Computed values

r2SCAN+rVV10 on r2SCAN geometries run on pristine Si(100) in the p(2×2) asymmetric-dimer structure, one impact of a neutral 35 eV Ar atom, normal incidence, impact line 1.79 Å from a top Si atom and 0.84 Å from another Si atom 1.4 Å below the top, slab at 0 K (remark: not checked against measurements; not converged with the k-mesh; one trajectory, not a mean) finished: net energy change of the relaxed slab plus any departed species at rest, relative to the pristine slab and the free projectile = 6.74 eV
RPBE on r2SCAN geometries run on fluorinated monoclinic HfO2(-111), with 18.3 F per nm², after adding 3.1 HF per nm², one impact of a neutral 25 eV Ar atom, normal incidence, impact parameter 1.60 Å to F (2.5 Å below the top) and 0.76 Å to another F (3.6 Å below the top), slab at 0 K (remark: not checked against measurements; one trajectory, not a mean; too near zero to tell its sign) finished: net energy change of the relaxed slab plus any departed species at rest, relative to the pristine slab and the free projectile = 0.17 eV
PBEsol on r2SCAN geometries run on a-SiO2 with an areal Si-CH3 density of 4.1 per nm², one impact of a neutral 25 eV Ar atom, along the surface normal, aiming point 0.1 Å from the uppermost Si atom, trajectory missing H 1.7 Å above the top by 1.28 Å and C 0.8 Å above the top by 1.40 Å, 0 K slab (remark: not checked against measurements; one trajectory, not a mean; a learned potential made the glass; too near zero to tell its sign) finished: net energy change of the relaxed slab plus any departed species at rest, relative to the pristine slab and the free projectile = 0.07 eV
PBEsol on r2SCAN geometries run on initially bare TiN(100), after 5.6 exchanges per nm² of N for O, one impact of a neutral 25 eV Ar atom, incident along the normal, on a line that passes 1.02 Å from O at the top and 1.35 Å from Ti 0.2 Å below the top, slab at 0 K (remark: not checked against measurements; one trajectory, not a mean) finished: net energy change of the relaxed slab plus any departed species at rest, relative to the pristine slab and the free projectile = 2.02 eV
r2SCAN+rVV10 on r2SCAN geometries run on clean Mo(110), one impact of a neutral 75 eV Ar atom, incidence: normal, aim offset: 0.1 Å from the highest Mo, impact parameters: 0.10 Å (Mo, top) and 1.47 Å (Mo, 2.1 Å below top), slab: 0 K (remark: not checked against measurements; a longer run might end differently; not converged with the k-mesh; one trajectory, not a mean) finished: net energy change of the relaxed slab plus any departed species at rest, relative to the pristine slab and the free projectile = 3.08 eV
DFT (r2SCAN) run on bare W(110), one impact of a neutral 5 eV Cl atom, incident along the normal, on a line that passes 0.87 Å from W at the top and 0.84 Å from W 2.1 Å below the top, slab at 0 K (remark: not checked against measurements; a longer run might end differently; one trajectory, not a mean) finished: lasting energy change of the relaxed slab holding the Cl and whatever left it, at rest, relative to the untouched slab and the free projectile = -4.14 eV
RPBE on r2SCAN geometries run on bare a-Al2O3, one impact of a neutral 15 eV Ar atom, along the surface normal, targeted 0.1 Å off the highest Al atom, path 0.10 Å from Al (0.5 Å below the top) and 1.69 Å from O (at the top), 0 K slab (remark: not checked against measurements; one trajectory, not a mean; a learned potential made the glass) finished: net energy change of the relaxed slab plus any departed species at rest, relative to the pristine slab and the free projectile = 0.55 eV
r2SCAN+rVV10 on r2SCAN geometries run on clean Cu(111), one impact of a neutral 50 eV Ar atom, incidence: normal, aim offset: 0.1 Å from the highest Cu, impact parameters: 0.10 Å (Cu, top) and 1.36 Å (Cu, 2.1 Å below top), slab: 0 K (remark: not checked against measurements; a longer run might end differently; one trajectory, not a mean; too near zero to tell its sign) finished: net energy change of the relaxed slab plus any departed species at rest, relative to the pristine slab and the free projectile = 0.11 eV